First-principles data

compound & system & method & remark & increase in resistance-area product over the clean boundary [fΩ m²] & specific resistance (resistance × area) [fΩ m²] & mean electron reflectivity [%] & Landauer conductance per unit cross-sectional area [×10¹⁵ S/m²] \\
\hline
boron incorporated interstitially at a Σ = 5 symmetric tilt boundary ((210) boundary plane, [001] rotation axis) in RuAl with the CsCl structure & segregant areal density 2.51 nm^-2 & PBEsol + Landauer transport & the same calculation in r2SCAN missed its lab check on pure metals' clean boundaries; the solute changed the boundary's structure; may not be converged & -0.18 & 1.52 & 67.1 & 0.4408 \\
Ni at the Σ5 [001] symmetric tilt grain boundary with (310) boundary plane in fcc Cu & on Cu sites, solute coverage 2.47 atoms/nm² & PBEsol + Landauer transport & the same calculation in r2SCAN missed its lab check on pure metals' clean boundaries; the solute hardly binds there; the solute's site lies off the boundary plane & 0.040 & 0.192 & 18.0 & 0.9403 \\
Sc at the Σ5 (210)[001] symmetric tilt grain boundary in fcc Rh & substituting for Rh, 6.19 solute atoms per nm² & PBEsol + Landauer transport & the same calculation in r2SCAN missed its lab check on pure metals' clean boundaries; may not be converged & 0.332 & 0.649 & 60.3 & 0.9294 \\
P at the bcc Mo Σ19(116)[1-10] STGB & on Mo sites, solute coverage 1.63 atoms/nm² & r²SCAN + Landauer transport & this method missed its lab check on pure metals' clean boundaries; may not be converged & 0.053 & 0.903 & 52.7 & 0.5834 \\